DFT results

HSE run on AlAu (No. 187), 3 + 3 superlattice finished: DOS within ~0.4 eV of EF = 0.343 states/eV per atom
GGA-PBEsol run on In6Sb3Te2Se (No. 12), on the lattice of Y6Sb3Te2Se finished: DOS within ~0.4 eV of EF = 0.379 states/eV per atom
GGA-PBEsol run on FePb (No. 65) finished: DOS within ~0.4 eV of EF = 0.818 states/eV per atom, spin polarisation in the vicinity of the Fermi level = -27.35 %, highest zone-center phonon frequency of the computed cell = 233.5 cm⁻¹, maximum spin magnetic moment on a single atom = 2.314 Bohr magnetons
HSE run on hexagonal close-packed zirconium finished: DOS within ~0.4 eV of EF = 0.705 states/eV per atom
r²SCAN run on Ni5AuSn6 (No. 148), -0.75% biaxial strain in the (0001) plane finished: DOS within ~0.4 eV of EF = 0.454 states/eV per atom, strain energy per atom = 1.163 meV/atom, mean in-plane stress (negative in compression) = -1.418 GPa
optB88-vdW run on Ba3PtAu2As3 (No. 155) finished: DOS within ~0.4 eV of EF = 0.340 states/eV per atom, highest zone-center phonon frequency of the computed cell = 195.2 cm⁻¹
optB88-vdW run on ordered Pd4AuAl0.5In0.5 (No. 2) finished: DOS within ~0.4 eV of EF = 0.602 states/eV per atom
r²SCAN+rVV10 run on CoCN2 (cobalt carbodiimide) (No. 166) (remark: doubtful: a missing or small moment may come from starting with too little spin, or none) finished: DOS within ~0.4 eV of EF = 0.399 states/eV per atom
MN12-L run on WSe2O (No. 123) finished: DOS within ~0.4 eV of EF = 0.324 states/eV per atom
r²SCAN+rVV10 run on ordered SnSe0.25Te1.75 (No. 8), on the lattice of Mo4SeTe7 finished: DOS within ~0.4 eV of EF = 0.521 states/eV per atom
PBEsol+SOC run on LaCePt2In6 (No. 38) finished: DOS within ~0.4 eV of EF = 1.174 states/eV per atom, maximum spin magnetic moment on a single atom = 0.680 Bohr magnetons, maximum on-site orbital magnetic moment (absolute value) = 0.712 Bohr magnetons
GGA-PBEsol run on In5B2PSb6 (No. 160) finished: DOS within ~0.4 eV of EF = 0.109 states/eV per atom
optB86b-vdW run on Al2P (No. 12) finished: DOS within ~0.4 eV of EF = 0.389 states/eV per atom
vdW-DF3-opt2 run on Y2AgHgGa4Al2 (No. 21) finished: DOS within ~0.4 eV of EF = 0.306 states/eV per atom, alloy formation enthalpy from the I-4m2 parent compounds YAgGa2Al and YHgGa2Al = -7.042 meV/atom
r²SCAN run on PdGa (No. 221) finished: DOS within ~0.4 eV of EF = 0.334 states/eV per atom, highest zone-center phonon frequency of the computed cell = 188.4 cm⁻¹
LDA run on Re2NiSn3 (No. 65) finished: DOS within ~0.4 eV of EF = 0.571 states/eV per atom